Calculated properties

With DFT-PBEsol, we obtain for the polar Pca2₁ phase of Hf0.5Zr0.5O2 with 6.25 cat.% Ga and compensating vacancies on 1.56% of O sites ((111) film, -1% biaxial strain, Hf15Zr15Ga2O63 SQS cell, single domain, axis 1 = long axis, axis 3 ∥ P (fluorite reference)) (remark: not checked against measurements) a d33,eff of a clamped film along the film normal of -6.85 pm/V.
With rev-vdW-DF2, we obtain for the band of the symmetric Si-O stretch of O bonded to two Si (mixed with the skeletal bend at Si bonded to C and three O; motion of the slab's own bonds; one mode per cell) at the reacting site after the step O-H* + Si(nPr)(OMe)3 → O-Si(nPr)(OMe)2* + MeOH on α-cristobalite SiO2(101) surface with 4.9 single silanol groups per nm² (A_cell = 1.6 nm²) (remark: not checked against measurements; the product may have lower forms; less sure, as it couples to atoms that were held) a per-cell infrared absorption intensity for light polarized normal to the surface of 2.9 km/mol.
Calculations on SiHF3 adsorbed on Mo/Si-terminated tetragonal MoSi2(110) with RPBE//rev-vdW-DF2 (remark: the same calculation in rev-vdW-DF2 missed its lab check) yield an energy of adsorption (negative = exothermic) of -0.51 eV and a formation energy w.r.t. HF(g) + SiH4(g) + H2(g) of -4.03 eV.
Calculations on Au at the Al position in α-Al2O3 (defect charge -2, Au in a relaxed off-site position, scattering by free carriers excluded, 1e20 defects per cm³) with r2SCAN + T-matrix and Boltzmann transport (remark: this method missed its lab check on dopants that give free carriers; the defect's scattering is probably a little low) yield a κ_lat perpendicular to c at 300 K of 23.9 W/m·K and a lattice thermal conductivity along the c axis at 300 K of 25.3 W/m·K.
With HISS, we obtain for a Si dangling bond (backed by three Si) near the interface of HfO2/SiO2 on Si(001) (0.6 Å into the Si from interface 4, the lower (001) face of Si against SiO2, total charge 0, reaction: Si• + HF → Si-F + H) (remark: one path at one site in one model; the released atom ends up bonded, not free; not checked against measurements) a reverse activation energy of 1.49 eV.
Calculations on Cl-atom loss on electron ionization of gaseous MoCl(OH) (products: Mo(OH)⁺ + Cl + 2 e⁻) with PBE0-D3(BJ)//ωB97X-D3(BJ) (remark: not checked against measurements) yield a reaction threshold energy from thermochemistry at 0 K of 11.78 eV.
Calculations on Cl at the O position in monoclinic ZrO2 (P21/c, no. 14) (charge +2, spin 1/2, on the O site with 3 Zr at a mean 2.09 Å, about C1 symmetry, nucleus: Cl with 2 O at 2.40 to 2.60 Å and 4 Zr at 2.45 to 2.95 Å, part of the defect, 2.4 Å from the atom with the most spin) with PBEsol on HSE06 geometries (remark: this charge is never the stable one; the isotropic part lacks core polarization; in a test radical the isotropic part was over 25% off the all-electron value) yield an isotropic hyperfine parameter A_iso of chlorine-35 of 32.1 MHz and a b(³⁵Cl) (with A∥ = a + 2b) of 36.2 MHz.
Calculations on the reaction SiMe3(NEt2) → SiMe3* + NEt2* (SiMe3(NEt2) = (diethylamino)trimethylsilane) on amorphous HfO2 surface bearing 6.7 OH groups per nm² (slab cell with a surface area of 1.19 nm²) with HSE06-D3(BJ)//r2SCAN+rVV10 (remark: not checked against measurements; a product has no bond to the surface, and might desorb; one patch of a glass that a learned potential made) yield a reaction energy before product desorption, relative to the separated reactants of -0.75 eV.
With DFT-r2SCAN, we obtain for a Zn atom (bonded to 4 O; 3.09 Å from the defect) at interstitial H (charge -1; as H on metal; nearest metals Ga at 1.7 Å, In at 2.3 Å, Ga at 2.5 Å, Ga at 2.6 Å and Zn at 3.1 Å) in a-InGaZnO4 cooled at a rate of 270 × 10¹² K/s (remark: such values missed their lab check; a learned potential made the glass; usually not the lowest form at this charge) a C_Q (e²qQ/h) of ⁶⁷Zn of 29.0 MHz and a quadrupolar asymmetry parameter ηQ of 0.41.
Calculations on the gas-phase reaction PCl2(NHMe) → PCl2 + NHMe with a collision-limit estimate on CCSD(T)//PBE0-D3(BJ) (remark: not checked against measurements) yield an upper-limit estimate of log10(k∞ / s⁻¹) at T = 200 °C of -16.6, an upper-limit estimate of log10(k∞ / s⁻¹) at T = 300 °C of -10.5 and an upper-limit estimate of log10(k∞ / s⁻¹) at T = 400 °C of -6.1.
Calculations on an ordered monolayer of the alkyne C8H6 (R-C≡CH → RCC* + ½ H2, R = phenyl) on clean Ru(0001) (3.97 molecules/nm², 2 per cell) with rev-vdW-DF2 yield an average number of bonds to the surface of 6 per molecule and a mean d(C_mol–Ru_surf) of 2.17 Å.
With DFT-r2SCAN, we obtain for sulfur on Ru sites in the RuAl(110) / Si-terminated 3C-SiC(111) coincidence interface (substituting on the most compressed Ru site, one solute atom per 1.64 nm², matched at 13:20 surface cells, rotated by 16.1°, SiC strained by 0.8% and -1.3%) (remark: not checked against measurements; an idealized interface, with no sites tried inside the SiC; the host has moments that may be an artifact) an energy change on moving the solute from a substitutional site in bulk RuAl to the segregation site of -0.05 eV.
With r2SCAN+rVV10//rev-vdW-DF2, we obtain for Al(N(CH3)2)2Cp adsorbed on Al-terminated RuAl(100) (remark: the same calculation in rev-vdW-DF2 missed its lab check) a ΔEf (reference: Al(N(CH3)2)2Cp gas) of -3.15 eV and a reaction energy to form it from solid aluminum and gaseous CH4, NH3 and H2 of 7.30 eV.
Calculations on an isolated Ir adatom on Ir(111) biaxially compressed by 1.5% with transition-state theory on r2SCAN+rVV10 (remark: not checked against measurements) yield an adatom hop rate per path along the easy diffusion direction at 25 °C of 1.7e+07 s⁻¹, an adatom hop rate per path along the easy diffusion direction at 100 °C of 1.8e+08 s⁻¹, an adatom hop rate per path along the easy diffusion direction at 250 °C of 2.5e+09 s⁻¹ and an adatom hop rate per path along the easy diffusion direction at 400 °C of 1.1e+10 s⁻¹.
Calculations on the reaction Si-H* + SiMe3(NMe2) → Si-SiMe3* + HNMe2 (SiMe3(NMe2) = (dimethylamino)trimethylsilane) on Si(100)-(2×1), with one OH and one H on each dimer, and every OH on the same side of the row (1.18 nm² cell, gas at 10 Pa) with transition-state theory on rev-vdW-DF2//r2SCAN+rVV10 (remark: this method missed its lab check on sticking probabilities; with estimated vibrations) yield a log10 of the surface reaction rate constant relative to the adsorbed state, k in s⁻¹, T = 250 °C of -3.6.
Calculations on a full inhibitor layer of (dimethylamino)trimethylsilane (bound by SiMe3(NMe2) + H* → SiC3H9* + C2H7N) on β-Si3N4(0001) with 6.0 × 10¹⁴ cm⁻² OH and 6.0 × 10¹⁴ cm⁻² NH (A = 1.50 nm², θ = 2.0 molecules nm⁻²) with r2SCAN+rVV10 (remark: this method missed its lab check on layers' densities and losses; the slab has a lower form) yield a layer-averaged reaction energy per molecule of -1.03 eV and a ΔE for re-adding the most weakly bound molecule to the layer of -1.18 eV.
Calculations on the reaction CH3Cl* → CH3* + Cl* on Al-terminated γ-TiAl(110) with rev-vdW-DF2 (remark: this method missed its lab check; the program warned about an electronic state) yield an Ea from the adsorbed reactant of 0.79 eV and an Ea,app (from the gas-phase reactant) of 0.46 eV.
Calculations on the reaction H* + H* → H2(g) (recombinative desorption) at neighbouring atoms of two dimers in one row (Si-H and Si-H) on H-covered Si(001)-2×1, with one C atom as the first atom's partner in its dimer (2.36 nm² cell) with transition-state theory on rev-vdW-DF2//r2SCAN+rVV10 (remark: r2SCAN+rVV10 missed its lab check on barriers) yield a lg(k/s⁻¹) at 400 °C of -1.5, a lg(k/s⁻¹) at 600 °C of 2.1, a lg(k/s⁻¹) at 800 °C of 4.4 and a lg(k/s⁻¹) at 1000 °C of 6.0.
Calculations on the first transition state in the aqueous cleavage of the Si-N bond of Si(NH2)2F-NHSiH3 (a cluster model of silicon nitride) by water (2 further explicit waters, in pure water, associative path; at this point: Si-O forms) with B3LYP-D4/C-PCM yield a Si(central)–N(leaving) bond length of 1.721 Å, a magnitude of the imaginary wavenumber of 81 cm⁻¹, a forming Si–O bond distance of 2.455 Å and an angle between the incoming and leaving groups at the reaction center of 81 °.
Calculations on the attack of aqueous HCl on SiH(SiH3)2–H (molecular model of Si) with Si–H bond rupture (direct mechanism with no adduct intermediate, 3 additional explicit waters, preformed etchant complex at 1 mol/L) with LC-ωPBE-D3(BJ)/SMD//B3LYP-D4 (remark: this method missed its lab check) yield a maximum Gibbs energy rise from the reactants or any minimum to a later transition state at 25 °C of 105.3 kJ/mol and a log10 of the per-bond transition state theory rate in s⁻¹ at 25 °C with 1 M preformed etchant complex of -5.7.
Calculations on the H-elimination step cyclo[C(CHCH2)CHCHCHCH]* → cyclo[C(CHCH)CHCHCHCH]* + H* on an Co(0001) slab with RPBE//rev-vdW-DF2 (remark: not checked against measurements) yield a ΔE_rxn (species adsorbed separately) of 0.06 eV.
Calculations on regular O atom near the a-SiO2/a-InGaZnO4 interface (4.2 Å into the amorphous InGaZnO4 from interface 1, total charge +1, reaction: O-H → H on another O, sought towards the channel's middle) with DFT-r2SCAN (remark: one path at one site in one model; the reactants have a lower arrangement; only H's modes are counted, with one too many at the saddle; not checked against measurements) yield a ΔZPE of the forward barrier for H of -0.124 eV, a ΔZPE of the forward barrier for D of -0.088 eV, a zero-point contribution to the barrier of the back reaction with hydrogen of -0.121 eV, a zero-point vibrational energy correction to the reverse activation barrier, deuterium isotope of -0.085 eV, a ZPE correction to the reaction energy (H) of -0.004 eV and a difference in zero-point energy between products and reactants, with deuterium of -0.003 eV.
Calculations on MoOCl4/Mo(110), clean surface (coverage 0.89 per nm², reacted: split into MoOCl (on Mo) and 3 × Cl (on Mo), 3 Mo-Cl bonds opened) with rev-vdW-DF2 yield a shortest bond from adsorbate Mo to surface Mo of 2.39 Å.
With r2SCAN+rVV10, we obtain for anatase TiO2 with 1 Bi for Ti and 1 interstitial H in 8 formula units (lowest arrangement found, stress-free, space group P1, the ideal anatase cell's axes a ≤ b) (remark: this method missed its lab check; the cell is polar, so this may be a frozen ferroelectric's response) a polar soft-mode frequency ωSM along a of 229 cm⁻¹, a soft-mode frequency along the b axis of 99 cm⁻¹, a c-axis soft-mode frequency of 313 cm⁻¹, a proportion of the ionic dielectric response along a arising from the soft phonon of 0.12, a relative weight of the soft mode in the phonon part of the permittivity (E ∥ b) of 0.28 and a soft-mode fraction of the ionic dielectric tensor component ε_ion,cc of 0.10.